[r2SCAN ΔSCF] α-Al₂O₃ [#167], C_Al–Cl_O complex, charge 0, atom: C with 2 O at 1.39 to 1.41 Å, 1 Cl at 2.01 Å and 1 Al at 2.17 Å, part of the defect (remark: such values missed their lab check; less sure, as charge may have moved towards the hole): core-level C 1s binding-energy shift (relative to C on Al's site at charge +1) = -4.05 eV, final-state (screening) part of the C 1s shift (relative to C on Al's site at charge +1) = -0.21 eV
[HSE06 ΔSCF on r2SCAN+rVV10 geometries] 2×1-reconstructed Si(100) slab with both atoms of every dimer singly F-terminated, C atom (in C4F5; bonded to 2 F and C; C-F 1.31 Å, C-C 1.33 Å) of reacted hexafluorobutadiene (split into C4F5 (on Si) and F (on Si)), 0.85 nm⁻² coverage (remark: not checked against measurements; other products may be lower): core-level C 1s binding-energy shift (relative to C bonded to 2 F and C in gaseous C4F6) = -1.24 eV
[RPBE ΔSCF on r2SCAN+rVV10 geometries] clean Ir(111) surface, C atom (bonded to 2 C and Co, and to Ir of the surface) of intact adsorbed dicobalt hexacarbonyl tert-butylacetylene, 0.63 nm⁻² coverage (remark: not checked against measurements; partly dissociated, with a bond stretched by over 18%; at best metastable, as a reacted form is lower): core-level C 1s binding-energy shift (relative to C bonded to 2 C and 2 Co in gaseous CCTBA, after adding the adsorbate-free surface's work function) = -1.16 eV
[HSE06 ΔSCF on r2SCAN+rVV10 geometries] HfO₂(001) (monoclinic, fluorinated, bridging F: 7.6 nm⁻²), C atom (bonded to 3 H and N; one of 4 alike) of intact adsorbed SiMe2(NMe2)2, 0.95 nm⁻² coverage (remark: not checked against measurements; one of several forms of this termination; the surface is metastable, as it has a lower form): core-level C 1s binding-energy shift (relative to C bonded to 3 H and N in gaseous SiMe2(NMe2)2) = 0.29 eV
[r2SCAN ΔSCF on r2SCAN+rVV10 geometries] clean Rh(111) surface, C atom (bonded to 3 H and N) of intact adsorbed HNEtMe, 1.01 nm⁻² coverage (remark: not checked against measurements): core-level C 1s binding-energy shift (relative to C bonded to 3 H and N in gaseous HNEtMe, after adding the adsorbate-free surface's work function) = -0.60 eV, initial-state part of the C 1s shift (relative to C bonded to 3 H and N in gaseous HNEtMe, after adding the adsorbate-free surface's work function) = 1.83 eV, final-state (screening) part of the C 1s shift (relative to C bonded to 3 H and N in gaseous HNEtMe, after adding the adsorbate-free surface's work function) = -2.43 eV
[HSE06 ΔSCF] SiO₂ on (11̄00) 4H-SiC, C atom (bonded to 3 Si at 1.78 to 1.79 Å; 3.4 Å from the defect's centre; 1.2 Å into the 4H-SiC from the interface) at interstitial C (charge -1; spin moment 1 μB; 1.2 Å into the amorphous SiO2 from the interface) in a stack (remark: atoms' shifts narrowly missed their lab check; one small model of the interface; the mean of any spin-split line): core-level C 1s binding-energy shift (relative to the same atom without the defect) = -3.85 eV
[PBEsol ΔSCF on r2SCAN+rVV10 geometries] α-cristobalite SiO2(101) with 4.9 F per nm², C atom (in C9H17N2Zr; bonded to H, 2 C and Zr; one of 5 alike) of reacted ZrCp(NMe2)3 (split into C9H17FN2Zr (with F from the slab, with no bond to the surface) and C2H6N (on Si)), coverage 0.61 per nm² (remark: not checked against measurements; other products may be lower): core-level C 1s binding-energy shift (relative to C bonded to H, 2 C and Zr in gaseous ZrCp(NMe2)3) = 0.40 eV
[PBEsol ΔSCF on r2SCAN+rVV10 geometries] Ru(0001) with 1 ML of H in fcc sites, C atom (in a molecule with no bond to the surface; bonded to 3 H and Si; one of 2 alike) of intact adsorbed SiMe2(NMe2)2, 0.99 nm⁻² coverage (remark: not checked against measurements; at best metastable, as a reacted form is lower; the hole is probably overscreened in this small cell; a charge-transfer final state, so the main line may lie higher): core-level C 1s binding-energy shift (relative to C bonded to 3 H and Si in gaseous SiMe2(NMe2)2, after adding the adsorbate-free surface's work function) = 0.05 eV
[r2SCAN ΔSCF on r2SCAN+rVV10 geometries] β-Si₃N₄ (0001) facet functionalized with NH₂ at 6.0/nm² and NH at 6.0/nm², C atom (in a molecule with no bond to the surface; bonded to 3 H and C) of intact adsorbed BuOH, 0.67 nm⁻² coverage (remark: not checked against measurements): core-level C 1s binding-energy shift (relative to C bonded to 3 H and C in gaseous BuOH) = -1.23 eV, initial-state part of the C 1s shift (relative to C bonded to 3 H and C in gaseous BuOH) = -0.20 eV, final-state (screening) part of the C 1s shift (relative to C bonded to 3 H and C in gaseous BuOH) = -1.03 eV
[HSE06 ΔSCF on r2SCAN+rVV10 geometries] fluorinated ZnO(101̄0) surface of wurtzite, 11.9 F per nm², C atom (bonded to H and 2 C; one of 3 alike) of intact adsorbed pyridine, 0.75 nm⁻² coverage (remark: not checked against measurements; the surface is metastable, as it has a lower form; a bond of the surface opens): core-level C 1s binding-energy shift (relative to C bonded to H and 2 C in gaseous pyridine, a mean over 3 such atoms) = 1.05 eV
[r2SCAN ΔSCF on r2SCAN+rVV10 geometries] bare monoclinic ZrO2(-111), C atom (bonded to H, N and 2 C; one of 2 alike) of intact adsorbed SiH3(NiPr2), coverage 0.75 per nm² (remark: not checked against measurements): core-level C 1s binding-energy shift (relative to C bonded to H, N and 2 C in gaseous SiH3(NiPr2)) = -1.11 eV, initial-state part of the C 1s shift (relative to C bonded to H, N and 2 C in gaseous SiH3(NiPr2)) = 0.07 eV, final-state (screening) part of the C 1s shift (relative to C bonded to H, N and 2 C in gaseous SiH3(NiPr2)) = -1.18 eV
[HSE06 ΔSCF on r2SCAN geometries] 4H-SiC [P63mc], Sc on Si's site next to Ti on Si's site, 4H polytype, charge -1, on the Si site with 4 C at 1.88 to 1.89 Å, atom: C with 2 Si at 1.81 to 1.82 Å, 1 Ti at 1.92 Å and 1 Sc at 2.10 Å, 1.9 Å from the defect (remark: such values missed their lab check): core-level C 1s binding-energy shift (relative to the same site in the perfect crystal) = -1.60 eV, core-level C 1s binding-energy shift (relative to the mean over C's sites in the perfect crystal) = -1.62 eV